Calculated properties

## yttrium copper oxide YCu<sub>2</sub>O<sub>4</sub> (I4<sub>1</sub>/a, No. 88)
SevenNet-0 (machine-learned potential) results
energy of formation: -1.70 eV/atom

## Mg<sub>2</sub>La<sub>3</sub>In intermetallic (Cmmm, No. 65)
MACE-MPA-0 (machine-learned potential) results
energy of formation: -0.26 eV/atom

## Mo3VS8 (Pmm2)
DFT (LDA) results
remark: doubtful: it includes the strain energy of another functional's geometry
energy of formation: -1.08 eV/atom

## Hf3Ta4N7 (C2/m)
SOGGA results
energy of formation: -1.50 eV/atom